Calculated properties

Compound	System	Method	Remark	log10 of the nitrided-Si/SiO2 uptake rate ratio at 150 °C	log10 of the nitrided-Si/SiO2 uptake rate ratio at 250 °C	log10 of the nitrided-Si/SiO2 uptake rate ratio at 350 °C
Si(100)-(2×1), with one NH2 and one H on each dimer, and every NH2 on the same side of the row versus amorphous SiO2 with 4.1 OH per nm²	initial uptake of tetrakis(ethylmethylamido)hafnium with no inhibitor, 10 Pa precursor partial pressure	transition-state theory on rev-vdW-DF2//r²SCAN+rVV10 (no better than guessing on published processes)	this method missed its lab check on sticking probabilities; first steps on ideal surfaces, not a film's selectivity; one patch of a glass that a learned potential made; the slab has a lower form; this approach missed its lab check on selectivity; uptake on SiO2 may be too high	-2.7	-3.9	-4.7